{"formula": "ordered In₀.₁₂₅Al₀.₈₇₅N", "sg": "Cm, #8", "case": "Hf_In, alloy with ordered site occupancies", "xc": "DD-RSH-CAM", "shortest Hf–N separation, defect charge +1 [Å]": 2.01, "Hf off-site displacement, q = +1 [Å]": 0.05, "shortest Hf–N separation, defect charge 0 [Å]": 2.02, "Hf off-site displacement, q = 0 [Å]": 0.11}
{"formula": "ion-pair production in the gas phase (e + MoO₂ClBr → MoOClBr⁺ + O⁻ + e)", "xc": "CCSD(T)//ωB97X-D3(BJ)", "remark": "not checked against measurements; some of this molecule's thresholds have a large triples correction", "thermodynamic energy threshold E_thr at 0 K [eV]": 13.83}
{"formula": "α-cristobalite SiO2(101) with 4.9 single silanols per nm²", "case": "C atom (bonded to 3 H and C; one of 2 alike) of intact adsorbed Mg(EtCp)2, coverage 0.61 per nm²", "xc": "r²SCAN ΔSCF on r²SCAN+rVV10 geometries", "remark": "not checked against measurements", "core-level C 1s binding-energy shift (relative to C bonded to 3 H and C in gaseous Mg(EtCp)2) [eV]": -0.90, "initial-state part of the C 1s shift (relative to C bonded to 3 H and C in gaseous Mg(EtCp)2) [eV]": -0.33, "final-state (screening) part of the C 1s shift (relative to C bonded to 3 H and C in gaseous Mg(EtCp)2) [eV]": -0.57}
{"formula": "Cl atom loss from gaseous PClBr₂ to form PBr₂", "xc": "B2GP-PLYP-D3(BJ)//ωB97X-D3(BJ)", "remark": "not checked against measurements", "bond dissociation energy (BDE) at 0 K [eV]": 3.13}
{"formula": "CTi(1 1 1) surface", "sg": "Fm3̄m, #225", "case": "Ti atom 0.54 Å below the topmost atom on the C-terminated face of a relaxed 17.5 Å thick (1×1) slab, opposite face Ti-terminated, cleaved between planes 1.25 Å apart", "xc": "r2SCAN", "remark": "r2SCAN probably overstates the clean faces' magnetism", "outward relaxation relative to the bulk-terminated position [Å]": -0.09, "displacement parallel to the surface from the ideal bulk site [Å]": 0.00, "QTAIM atomic charge [e]": 1.67, "shortest titanium-carbon distance [Å]": 1.847, "local magnetic moment [μ_B]": 0.00}
{"formula": "gaseous SnH2(PMe3)⁺", "case": "doublet, cation of: dihydrido(trimethylphosphine)tin", "xc": "ωB97X-D3(BJ)", "zero-point energy correction [eV]": 3.490}
{"formula": "the reaction cyclo[CH2CH2CH2CH2CH2]* → cyclo[CH2CH2CH2CH2CH]* + H* on N/Ti-terminated TiN(100)", "xc": "rev-vdW-DF2", "remark": "not checked against measurements", "energy of reaction with all species adsorbed separately [eV]": 1.01}
{"formula": "Al in place of Zr paired with a vacancy of O at the 180° domain wall on (010) in polar orthorhombic (Pca21) ZrO2", "case": "with the tetragonal pattern reversed and the polar layers in register, which is locally Pbca, charge +1, defect at (0, 0, 0) and (-0.25, -0.25, 0.25) of the non-polar parent's cell, 3-fold O site, one defect per 54 Å² of wall", "xc": "PBEsol on r²SCAN+rVV10 geometries", "remark": "not checked against measurements; uncorrected for its images' field, which can attract the wall", "binding energy between defect and domain wall, Eb > 0 for attraction [eV]": 0.038, "absolute difference in defect energy between the two domains [eV]": 0.000}
{"formula": "uncovered (111) face of rhodium", "case": "O atom (bonded to C and Si, and to Rh of the surface) of intact adsorbed SiMe3(OMe), at a coverage of 1.01/nm²", "xc": "r²SCAN ΔSCF on r²SCAN+rVV10 geometries", "remark": "its lab check passed, but had no case like this", "Fermi-referenced O 1s XPS binding energy calibrated to a single measured peak [eV]": 532.27}
{"formula": "the aqueous cleavage of the Si-N bond of Si(OSiH3)(NH2)2-NHSiH3 (a cluster model of silicon oxynitride) by H3PO4", "case": "3 further explicit waters, etchant at 1 mol/L, an alternative to the lowest path found, associative path", "xc": "PBE0-D3(BJ)/SMD//B3LYP-D4", "remark": "this method missed its lab check; rough, as a constrained structure stands in for a saddle; ωB97M-V's Si-N barriers are far below those from measured etch rates", "Gibbs energy of activation at 25 °C taken as the largest increase from the reactants or any preceding minimum [kJ mol⁻¹]": 57.7}
{"formula": "gas-phase reaction NbF4(NHtBu) → NbF4 + NHtBu", "xc": "a collision-limit estimate on ωB97M-V//PBE0-D3(BJ)", "remark": "not checked against measurements", "upper bound on log10(k∞/s⁻¹) at 200 °C": -15.0, "upper bound on log10(k∞/s⁻¹) at 300 °C": -8.9, "upper bound on log10(k∞/s⁻¹) at 400 °C": -4.5}
{"formula": "pristine NiSi(010) in the Pnma setting with b as the smallest lattice parameter", "case": "Cl atom (in Cl2Ge; bonded to Ge, and to Si of the surface) of reacted GeCl4 (split into Cl3Ge (on Ni and Si) and Cl (on Si)), at a coverage of 0.89/nm²", "xc": "r²SCAN+rVV10", "remark": "the thin slab distorts; the surface is metastable, as it has a lower form; other products may be lower", "chlorine–germanium bond length [Å]": 2.60, "bond length between adsorbate Cl and surface Si [Å]": 2.20, "height above the topmost non-hydrogen atom of the adsorbate-free surface [Å]": 2.2}
{"formula": "gaseous GaH3(py)⁺", "case": "doublet, cation of: trihydrido(pyridine)gallium", "xc": "ωB97X-D3(BJ)", "maximum H-Ga-N angle [degrees]": 113}
{"formula": "gaseous ZrMeF2", "case": "name: difluoro(methyl)zirconium", "xc": "binary-encounter-Bethe (BEB) theory on Hartree-Fock orbitals with an ωB97M-V threshold", "remark": "not checked against measurements; Hartree-Fock's electronic state may differ from DFT's", "total ionization cross section at an incident electron energy of 8 eV [Å²]": 0.0608, "total ionization cross section at an incident electron energy of 10 eV [Å²]": 0.346, "total ionization cross section at an incident electron energy of 12 eV [Å²]": 0.697, "total ionization cross section at an incident electron energy of 15 eV [Å²]": 1.32, "total ionization cross section at an incident electron energy of 20 eV [Å²]": 2.96, "total ionization cross section at an incident electron energy of 30 eV [Å²]": 5.65}
{"formula": "AlFe", "sg": "Pm3̄m, #221", "case": "[001](100) slip", "xc": "PBEsol on r²SCAN geometries", "remark": "not checked against measurements", "unstable stacking fault energy γ_usf with relaxation only normal to the slip plane [mJ/m²]": 2380}
{"formula": "bare anatase TiO2(101)", "case": "O atom (bonded to C, and to Ti of the surface) of intact adsorbed HCOOH, coverage 0.86 per nm²", "xc": "r²SCAN+rVV10", "oxygen–carbon bond length [Å]": 1.23, "bond length between adsorbate O and surface Ti [Å]": 2.12, "height above the topmost non-hydrogen atom of the adsorbate-free surface [Å]": 1.3}
{"formula": "amorphous oxide of In and Zn in the atomic ratio 1:3", "case": "O atom (bonded to 2 In and 2 Zn; 3.08 Å from the defect) at an O vacancy (charge +2; the missing O was bonded to 2 In and 2 Zn; nearest metals Zn at 1.8 Å, Zn at 2.4 Å, In at 2.6 Å, Zn at 2.6 Å and In at 2.7 Å)", "xc": "r2SCAN", "remark": "such values missed their lab check; a learned potential made the glass", "oxygen-17 quadrupolar coupling C_Q [MHz]": -3.57, "EFG asymmetry parameter η": 0.62}
{"formula": "Co(CH₂CHCH₂)(CO)₃ adsorbed on the Al/Co-terminated CoAl(110) surface", "xc": "optB88-vdW//rev-vdW-DF2", "remark": "the same calculation in rev-vdW-DF2 missed its lab check on binding energies", "harmonic-oscillator adsorption free energy at 10 Pa, 200 °C [eV]": 0.77, "harmonic-oscillator adsorption free energy at 10 Pa, 300 °C [eV]": 1.06, "harmonic-oscillator adsorption free energy at 10 Pa, 400 °C [eV]": 1.34}
{"formula": "MoF₅ adsorbate on a tetragonal MoSi₂(112) slab with Si termination and a pre-existing Si adlayer of 16.9 atoms/nm²", "case": "supercell area of 1.24 nm²", "xc": "rev-vdW-DF2", "remark": "the surface itself rearranges; the layer rearranges into a lower form than its reference; an adsorbed state may be short-lived; a ligand has nearly left the adsorbed molecule; the layer has a lower arrangement that the search missed", "net Bader charge of the adsorbate [e]": -1.14, "change in work function due to adsorption [eV]": 0.92, "upper end of the adsorbate's harmonic vibrational spectrum [cm-1]": 630}
{"formula": "GaInO₄Zn", "sg": "P2/m, #10", "case": "Si_Ga–Zn_Ga center, row-ordered Ga/Zn, charge state 0, C1 symmetry", "xc": "HSE06 at r²SCAN's lattice", "interatomic distance d_Si–O from the defect Si, averaged over 4 adjacent O atoms [Å]": 1.655}
{"formula": "Si₂Ta", "sg": "P6₂22, #180", "case": "suspended 0.48 nm diameter [21̄1̄0]-oriented nanowire, Ta₂Si₄ per period, 6 atoms in total", "xc": "r2SCAN", "fraction of bulk bonds broken in the ideal cut (bond cutoff 3.13 Å) [%]": 53, "ratio of undercoordinated to total atoms Nuc/N_tot for the ideal bulk truncation [%]": 100}
{"formula": "threefold-coordinated Ga atom with one dangling bond and three N neighbours, near the interface between SiO₂ and the polar faces of Al₀.₂₅Ga₀.₇₅N", "case": "0.5 Å into the Al0.25Ga0.75N from interface 1, the metal face, (0001), of Al0.25Ga0.75N against SiO2, Fermi level at the VBM of Al0.25Ga0.75N, against H2 molecules", "xc": "HSE06", "remark": "one site in one model; not checked against measurements", "formation energy relative to the H-passivated site (q = +1) [eV]": -2.11, "formation energy relative to the H-passivated site (q = 0) [eV]": 1.05, "formation energy relative to the H-passivated site (q = -1) [eV]": 4.72}
{"formula": "AlNi", "sg": "Pm3̄m, #221", "case": "V_Al (q = 0), reconstructed defect, one nickel atom vacating its site to become an antisite on the aluminum sublattice, elemental reference state for the missing Al", "xc": "r2SCAN", "remark": "not checked against measurements", "formation enthalpy [eV]": 2.31}
{"formula": "a rearranged form of fluorinated β-Ga2O3(010), with terminal F and bridging F, after replacing 2.2 O per nm² by 2 F each", "case": "1.37 nm² cell", "xc": "r²SCAN+rVV10", "remark": "a rebuilt layer, which a real surface needn't reach", "E_VBM − E_vac for the upper half of the slab [eV]": -9.75, "CBM of the slab's upper half vs. vacuum [eV]": -5.54}
{"formula": "bare Cu(111)", "case": "tetrakis(dimethylamido)hafnium adsorbed on a full inhibitor layer of pyridine (bound by pyridine → C5H4N* + ½ H2; 4.7 per nm²), 1.48 nm² cell", "xc": "rev-vdW-DF2//r²SCAN+rVV10", "remark": "not checked against measurements", "adsorption energy of the intact molecule, negative when bound [eV]": -0.55}
{"formula": "aqueous cleavage of the Si-Si bond of SiH2(OH)-SiH2PH2 (a cluster model of phosphorus-doped silicon) by OH⁻", "case": "3 extra explicit H2O, [etchant] = 1 M, associative pathway", "xc": "PBE0-D3(BJ)/SMD//B3LYP-D4", "remark": "this method missed its lab check; in ωB97M-V/SMD it lies below a neighboring minimum, so is no barrier from that side", "relative Gibbs energy of TS2 (Si-Si cleavage, 25 °C, separated reactants = 0) [kJ mol⁻¹]": 18.2}
{"formula": "Mo(110) with adsorbed BH₂N(CH₃)₂", "xc": "r²SCAN+rVV10//rev-vdW-DF2", "remark": "the same calculation in rev-vdW-DF2 missed its lab check on binding energies", "harmonic-oscillator adsorption free energy at 10 Pa, 200 °C [eV]": -1.44, "harmonic-oscillator adsorption free energy at 10 Pa, 300 °C [eV]": -1.15, "harmonic-oscillator adsorption free energy at 10 Pa, 400 °C [eV]": -0.87}
{"formula": "breaking of the Si-N bond by HF₂⁻(aq) in SiN_x modeled as the cluster Si(NHSiH₃)₃-NH₂", "case": "3 extra explicit H2O, [etchant] = 1 M, associative pathway", "xc": "ωB97M-V/SMD//B3LYP-D4", "remark": "this method missed its lab check", "relative Gibbs energy of the pre-reactive complex (25 °C, separated reactants as zero) [kJ mol⁻¹]": 18.0, "first transition-state free energy referenced to the reactants at infinite separation (silicon–fluorine bond formation, 25 °C) [kJ mol⁻¹]": 34.3, "G_rel of the intermediate (adduct, 25 °C, separated reactants as reference) [kJ mol⁻¹]": -34.6, "ΔG_TS2 relative to the free reactants (Si-N breaking, T = 25 °C) [kJ mol⁻¹]": -8.4, "Gibbs free energy change from the separated reactants to the product complex at 25 °C [kJ mol⁻¹]": -54.4}
{"formula": "EtCpH adsorbed on Ru(10-11)", "case": "EtCpH: 1-ethylcyclopentadiene", "xc": "detailed balance with unit sticking on rev-vdW-DF2", "remark": "this method missed its lab check on binding energies", "common logarithm of the desorption rate coefficient k_des in s⁻¹ at 200 °C": -12.0, "common logarithm of the desorption rate coefficient k_des in s⁻¹ at 300 °C": -6.6, "common logarithm of the desorption rate coefficient k_des in s⁻¹ at 400 °C": -2.8}
{"formula": "rutile TiO₂ supercell (8 formula units) containing 1 oxygen vacancy and 1 Mg substituting for Ti", "case": "most stable candidate in the search, 0% biaxially strained (001) layer with Cm symmetry, rutile prototype axes with b ≥ a", "xc": "r²SCAN+rVV10", "remark": "not checked against measurements; undoped rutile TiO2 comes out much too soft; includes local shifts around the defects", "average a-axis polar displacement of titanium atoms [Å]": 0.000, "average Ti polar off-centering along b [Å]": 0.000, "average Ti polar off-centering along c [Å]": 0.090, "polarization estimated from nominal ionic charges [μC/cm2]": 14.5}
{"formula": "Hf(NH₂)(ads) → Hf(ads) + NH₂(ads) on HfN(100) with mixed Hf/N termination", "xc": "rev-vdW-DF2", "remark": "this method puts whole depositions too far uphill; the program warned about an electronic state", "energy of reaction with all species adsorbed separately [eV]": 1.02}
{"formula": "SiH₄/Pt(111), clean surface", "case": "coverage 0.94 per nm², reacted: split into SiH (on Pt) and 3 × H (on Pt), 3 Si-H bonds opened", "xc": "RPBE", "remark": "the same calculation in r2SCAN+rVV10 missed its lab check", "E_ads for reactive adsorption from the gas phase (negative if exothermic) [eV]": -2.63}